DFT results

Cd2Zn3S4Se in R3m, (11-20) surface, 6.0 Å film / GGA-PBE / E_surf 0.34 J/m²
monoclinic Ir-Co compound IrCo in C2/m, monoclinic, (001) slab, 4.3 Å thick / GGA-PBEsol / E_surf 3.28 J/m²
tetragonal ScCu2PS2 in I4/mmm, tetragonal, (100) slab, 7.3 Å thick / PET-OMat-S (machine-learned potential) / E_surf 0.64 J/m²
monoclinic In2SbAs in Cm, monoclinic, (010) slab, 6.7 Å thick / PET-MAD-S 1.6 (machine-learned potential) / E_surf 0.54 J/m²
stishovite (SiO2) in P42/mnm, (001) surface, 4.0 Å film / CHGNet 0.3.0 (machine-learned potential) / E_surf 2.41 J/m² [expt.: SiO2 (amorphous): mean surface energy 0.259 J/m² (296 K, surface enthalpy, dried precipitated silica gel, heat of solution calorimetry)]
NaCl-type SrO, (001) slab, 15.4 Å thick / SevenNet-l3i5 (machine-learned potential) / E_surf 0.52 J/m²
MgSnO2 in P21/m, (010) surface, 7.0 Å film / GGA-PBEsol / E_surf 0.79 J/m²
cubic Mn-Ni-Al compound MnNi2Al in Fm-3m, cubic, (110) slab, 4.0 Å thick / LDA (remark: doubtful: it includes the strain energy of another functional's geometry) / E_surf 2.45 J/m²